r²SCAN+rVV10 run on Br-covered Ir(111) at a coverage of 7.9 Br atoms/nm², starting from the clean surface, 0.76 nm² surface cell (remark: from a provisional projection) finished: ICOHP averaged over the bonds from added Br in a face-centred cubic (fcc) hollow to its 3 Ir neighbours = -2.00 eV, mean ICOBI per Br–Ir bond for Br adsorbed in an fcc hollow and coordinated to 3 Ir = 0.32